InAlN2 [P3m1]; PBEsol; lattice parameter a: 3.315 Å; c-axis length: 10.85 Å; ρ: 5.459 g/cm3; mean nearest-neighbour distance: 1.972 Å
monoclinic ordered BiScSe1.5Te1.5 [Cm]; PBE+D3(BJ); lattice parameter a: 14.29 Å; b: 3.892 Å; c-axis length: 10.27 Å; ρ: 6.563 g/cm3; mean nearest-neighbour distance: 2.801 Å; lattice parameter β (conventional cell): 92.33 deg
Ca6As2Cl3Br3 [Pmmm], -3% biaxial strain in the (001) plane; PBEsol; lattice parameter a: 5.551 Å; b: 5.661 Å; c-axis length: 11.66 Å; ρ: 3.338 g/cm3; mean nearest-neighbour distance: 2.783 Å; shortest Br–X distance (X in the first shell): 2.776 Å
Cd2Cr3O8 [P-1]; PBE+U; lattice parameter a: 5.054 Å; b: 5.966 Å; c-axis length: 6.301 Å
orthorhombic Al3As2P [Cmc21], under uniaxial strain of +3% in the [010] direction; PBEsol; lattice parameter a: 11.75 Å; b: 7.055 Å; c-axis length: 6.461 Å; ρ: 3.245 g/cm3; mean nearest-neighbour distance: 2.407 Å; shortest P–X distance (X in the first shell): 2.379 Å
rhombohedral ErF2H2Li [R3m], under an applied pressure of 8 GPa; PBEsol; lattice parameter a: 3.677 Å; c-axis length: 15.51 Å; ρ: 5.874 g/cm3; mean nearest-neighbour distance: 2.014 Å; mean first-shell distance at the Er site: 2.043 Å
Mg2Zn3O5 [Imm2], -1.5% biaxial strain in the (010) plane; r²SCAN; lattice parameter a: 3.180 Å; b: 16.32 Å; c-axis length: 4.489 Å; ρ: 4.630 g/cm3; mean nearest-neighbour distance: 1.957 Å; shortest Mg–X distance (X in the first shell): 1.947 Å
monoclinic Au2GeNa2Pb [Cm], +1.5% biaxial strain parallel to (001); PBE; lattice parameter a: 11.04 Å; b: 4.699 Å; c-axis length: 7.642 Å; ρ: 8.287 g/cm3; mean nearest-neighbour distance: 2.825 Å; shortest Pb–X distance (X in the first shell): 2.888 Å
orthorhombic ordered Si0.5Ge0.5ZrO4 [Pmm2], under an applied pressure of 2 GPa; PBE+D3(BJ); lattice parameter a: 3.221 Å; b: 3.545 Å; c-axis length: 10.92 Å; ρ: 5.476 g/cm3; mean nearest-neighbour distance: 1.912 Å; shortest Zr–X distance (X in the first shell): 1.959 Å
trigonal Hf2S5SeZr [P3m1], +1.5% biaxial strain parallel to (0001); r2SCAN+D3(BJ); lattice parameter a: 3.712 Å; c-axis length: 17.61 Å; ρ: 5.432 g/cm3; mean nearest-neighbour distance: 2.570 Å; shortest S–X distance (X in the first shell): 2.542 Å; distance from sulfur to the furthest atom in its first coordination sphere: 2.572 Å
Ba2SnTiO6 [P4/mmm], at 8 GPa; PBE; lattice parameter a: 5.702 Å; c-axis length: 4.048 Å; ρ: 6.779 g/cm3; mean nearest-neighbour distance: 2.160 Å
tetragonal BaFeLa2O5 [P4/mbm]; PBE+U; lattice parameter a: 6.908 Å; c-axis length: 6.003 Å
TiVSi2 [Pmm2], -1.2% biaxial strain in the (010) plane; r²SCAN; lattice parameter a: 3.398 Å; b: 7.571 Å; c-axis length: 8.370 Å; ρ: 4.781 g/cm3; mean nearest-neighbour distance: 2.530 Å; shortest V–X distance (X in the first shell): 2.499 Å
Pb7GeO8 [Cm]; rev-vdW-DF2; lattice parameter a: 5.095 Å; b: 4.932 Å; c-axis length: 23.65 Å; ρ: 9.228 g/cm3; mean nearest-neighbour distance: 2.189 Å; lattice parameter β (conventional cell): 90.55 deg
trigonal GeSe6Sn2 [P-31m]; r2SCAN+D3(BJ); lattice parameter a: 6.497 Å; c-axis length: 6.217 Å; ρ: 5.728 g/cm3; mean nearest-neighbour distance: 2.607 Å; shortest Sn–X distance (X in the first shell): 2.701 Å; distance from tin to the furthest atom in its first coordination sphere: 2.701 Å
trigonal ReS2Se2Sn [P3m1]; PBE+D3(BJ); lattice parameter a: 3.488 Å; c-axis length: 11.88 Å; ρ: 6.989 g/cm3; mean nearest-neighbour distance: 2.548 Å
orthorhombic ordered Ga0.875Al0.125Sb [Pmm2], -0.8% biaxial strain parallel to (001); PBEsol; lattice parameter a: 4.299 Å; b: 8.600 Å; c-axis length: 12.29 Å; ρ: 5.444 g/cm3; mean nearest-neighbour distance: 2.640 Å; shortest Sb–X distance (X in the first shell): 2.637 Å
tetragonal Ca3Gd4Pt4Sn13 [P4/m]; PBE+U; lattice parameter a: 11.55 Å; c-axis length: 4.612 Å
Ti3VO6 [R3], +2.25% uniaxial strain along [11-20]; PBEsol; lattice parameter a: 4.998 Å; c-axis length: 13.86 Å; ρ: 4.757 g/cm3; mean nearest-neighbour distance: 1.979 Å; shortest V–X distance (X in the first shell): 2.020 Å; distance from vanadium to the furthest atom in its first coordination sphere: 2.044 Å
CdZnSeTe [P3m1], +1% biaxial strain in the (0001) plane; PBEsol; lattice parameter a: 4.307 Å; c-axis length: 7.083 Å; ρ: 5.611 g/cm3; mean nearest-neighbour distance: 2.598 Å; shortest Te–X distance (X in the first shell): 2.629 Å; distance from tellurium to the furthest atom in its first coordination sphere: 2.752 Å
Li2Mn9O19 [C2/m]; PBE+U; lattice parameter a: 11.91 Å; b: 3.822 Å; c-axis length: 15.02 Å; lattice parameter β (conventional cell): 104.9 deg
NbPdS6Ta, isolated sheet; PBEsol; lattice parameter a: 3.229 Å; b: 17.99 Å; mean nearest-neighbour distance: 2.393 Å; vertical height h between the lowest and highest atoms: 3.661 Å; shortest Pd–X distance (X in the first shell): 2.326 Å; distance from palladium to the furthest atom in its first coordination sphere: 2.335 Å
trigonal ordered W0.5Mo0.5Al5 [P312]; r²SCAN; lattice parameter a: 4.865 Å; c-axis length: 8.830 Å; ρ: 5.042 g/cm3; mean nearest-neighbour distance: 2.735 Å; shortest Al–X distance (X in the first shell): 2.731 Å; distance from aluminum to the furthest atom in its first coordination sphere: 2.842 Å
rhombohedral Co12Er2Mn2Ta3 [R-3m]; PBE; lattice parameter a: 8.555 Å; c-axis length: 12.60 Å